Calculated properties

## orthorhombic TiSi (titanium monosilicide) (Pnma, orthorhombic), Ga solute, rich limits from the elemental reference phases or the onset of spontaneous vacancy formation, neglecting secondary compound phases
r²SCAN results
remark: this method missed its lab check
equilibrium activation energy for diffusion by the Si vacancy mechanism, relative to its most stable site (Ti-rich limit): 4.21 eV
activation energy for Si-vacancy-mediated diffusion at equilibrium under Si-rich conditions, referenced to the most stable site: 5.82 eV